{"compound": "(111)-oriented copper with 1.5 × 10¹⁴ oxygen atoms/cm² added to its bare surface", "system": "recoil ejection of Cu from the surface, kick along the outward normal to Cu, 9 Cu-Cu and 1 Cu-O bonds to the surface, 1.09 Å below the highest atom, 0.66 nm² cell at 0 K, one trajectory at 6.243 eV recoil", "method": "r²SCAN molecular dynamics", "kinetic energy of the Cu along the normal (at 114.45 fs) [eV]": 0.88, "kinetic energy of the Cu along the normal (at 156.45 fs) [eV]": 0.29}